First-principles data

PbZrO3 (Amm2), +0.8% biaxial strain parallel to (001) by DFT (r2SCAN) => maximum distance from Zr to its first-shell neighbors 2.215 Å, (001) out-of-plane strain -0.730 %
ZrTi2PtSi4 (Pm), ε_[010] = -1.5%, uniaxial by DFT (PBE) => maximum distance from Zr to its first-shell neighbors 2.723 Å, strain averaged over the two transverse directions 0.686 %
Hf3ZrO8 (Pmm2), +2.4% biaxial strain parallel to (100) by DFT (PBE) => maximum distance from Zr to its first-shell neighbors 2.095 Å, (100) out-of-plane strain -1.862 %
BaSrZr2O6 (Amm2), -0.5% biaxial strain parallel to (001) by DFT (LDA) => maximum distance from Zr to its first-shell neighbors 2.096 Å, (001) out-of-plane strain 0.422 %
Zr5TiN6 (Pmmm), -3% biaxial strain parallel to (001) by DFT (r2SCAN) => maximum distance from Zr to its first-shell neighbors 2.307 Å, (001) out-of-plane strain 2.042 %
ZrTiSe4 (P2/m), +2.4% biaxial strain in the (100) plane by r²SCAN+D3(BJ) => maximum distance from Zr to its first-shell neighbors 2.691 Å, (100) out-of-plane strain -1.271 %
ZrTiCu2 (Amm2), -1.6% biaxial strain parallel to (100) by DFT (PBEsol) => maximum distance from Zr to its first-shell neighbors 3.177 Å, (100) out-of-plane strain 1.653 %
Zr2TiPdSi4 (Pm), -3.6% biaxial strain in the (001) plane by DFT (PBE) => maximum distance from Zr to its first-shell neighbors 3.200 Å, (001) out-of-plane strain 5.447 %
ZrGeO4 (Cmmm), under 3 GPa pressure by DFT (PBEsol) => maximum distance from Zr to its first-shell neighbors 2.101 Å, ΔV/V0 -1.333 %
HfZr3O8 (Pmm2), -1% biaxial strain parallel to (100) by DFT (PBEsol) => maximum distance from Zr to its first-shell neighbors 2.088 Å, (100) out-of-plane strain 0.798 %
HfZrO4 (Pc), -1.5% biaxial strain in the (001) plane by DFT (PBE) => maximum distance from Zr to its first-shell neighbors 2.295 Å, (001) out-of-plane strain 1.445 %
HfZr3N4 (Cmmm), +1.6% biaxial strain in the (010) plane by DFT (PBE) => maximum distance from Zr to its first-shell neighbors 2.367 Å, (010) out-of-plane strain -0.610 %
KBiZr2O6 (Pmm2) by DFT (PBE) => maximum distance from Zr to its first-shell neighbors 2.275 Å
CaZrSi2 (Amm2) by DFT (PBEsol) => maximum distance from Zr to its first-shell neighbors 3.044 Å
Hf2Zr4C3N3 (C2/m), -1.2% biaxial strain parallel to (100) by DFT (PBE) => maximum distance from Zr to its first-shell neighbors 2.355 Å, (100) out-of-plane strain 0.675 %
HfZrTi2N4 (Cmmm) by DFT (r2SCAN) => maximum distance from Zr to its first-shell neighbors 2.238 Å
ZrPtSi2 (Pmn21), -2.4% biaxial strain in the (010) plane by DFT (PBE) => maximum distance from Zr to its first-shell neighbors 3.712 Å, (010) out-of-plane strain 2.798 %
Sr4ZrTi3O12 (Pmmm), +0.5% biaxial strain in the (010) plane by DFT (r2SCAN) => maximum distance from Zr to its first-shell neighbors 2.077 Å, (010) out-of-plane strain -0.319 %
Nb3ZrCN3 (Pm), -1.2% biaxial strain in the (001) plane by DFT (PBEsol) => maximum distance from Zr to its first-shell neighbors 2.268 Å, (001) out-of-plane strain 0.650 %
HfZrN2 (Pmma), -1.2% biaxial strain parallel to (010) by DFT (r2SCAN) => maximum distance from Zr to its first-shell neighbors 2.270 Å, (010) out-of-plane strain 0.666 %
HfZr2TaSi4 (Pmmm), under 4.5 GPa pressure by DFT (PBEsol) => maximum distance from Zr to its first-shell neighbors 3.009 Å, ΔV/V0 -3.202 %